Calculated properties

With PET-OMAD-S (machine-learned potential), we obtain for AgCuSn (I4/mmm) an atomic volume of 17.5 A^3/atom.
With PET-MAD-S 1.6 (machine-learned potential), we obtain for Be₃Te₂S (Cc) an atomic volume of 19.6 A^3/atom.